According to PBEsol on HSE06 geometries, a fluorine–calcium defect pair (F(O)–Ca(Zr)) in monoclinic zirconia (No. 14) (charge 0, spin 1/2, on the O site with 3 Zr at a mean 2.09 Å, about C1 symmetry, nucleus: Zr with 7 O at 1.99 to 2.35 Å, 2.14 Å from the atom with the most spin) (remark: this charge is never the stable one; the isotropic part lacks core polarization) has an axial ⁹¹Zr hyperfine coupling b (A∥ = a + 2b) of -2.65 MHz.

According to PBEsol on HSE06 geometries, a tungsten–magnesium defect pair (W(Hf)–Mg(Hf)) in ordered Hf0.5Zr0.5O2 (No. 7) (polar orthorhombic phase, Hf and Zr in alternate (001) planes, charge -2, spin 1, about C1 symmetry, nucleus: Zr with 7 O at 2.07 to 2.31 Å, 3.4 Å from the atom with the most spin) (remark: hardly checked against measurements for such a metal; the isotropic part lacks core polarization) has an axial ⁹¹Zr hyperfine coupling b (A∥ = a + 2b) of -0.58 MHz.